Task: estimate the PBEsol result for Ga₂IrLi in I4/mmm (+1.5% biaxial strain in the (001) plane).
Answer: density of states within about 0.4 eV of the Fermi level 0.387 states/eV per atom

Task: estimate the PBE+D3(BJ)+SOC result for Ga_{Li} in In₂Li in P3̄m1 (25% Ga substitution) (remark: doubtful: the k-mesh, or the interpolation on it, may be too coarse).
Answer: density of states within about 0.4 eV of the Fermi level 0.428 states/eV per atom